{"compound": "amorphous InGaZnO4 of low density (5.24 g/cm³)", "system": "In atom (bonded to 6 O; 2.57 Å from the defect) at interstitial H (charge -1; as a hydroxyl; nearest metals In at 2.6 Å, In at 2.6 Å, Ga at 2.7 Å, Ga at 2.8 Å and In at 2.8 Å)", "method": "LAK on r2SCAN geometries", "remark": "such values missed their lab check, which had only other elements; a learned potential made the glass; metals trap two of the electrons, and in HSE06 such forms are almost never as stable as charge +1; the sign means little, as η is near 1", "indium-115 quadrupolar coupling C_Q [MHz]": -238}